DFT results

Q: What does DD-RSH-CAM give for Sc substituting for Y in YAG (Y3Al5O12) (Ia-3d) (1 in 12)?
A: The calculated widest gap near the Fermi level is 8.233 eV and the calculated gap between filled and empty levels is 8.233 eV.
Experimentally, undoped Y3Al5O12 (garnet, Ia-3d) has an optical gap of 6.2 eV (approximate, ultraviolet absorption).

Q: What does HSE06 give for Ga_{Hg} in Mg₃HgSe₄ (P4̄3m) (1 in every 4 substituted)?
A: The substitution energy is 0.4 eV.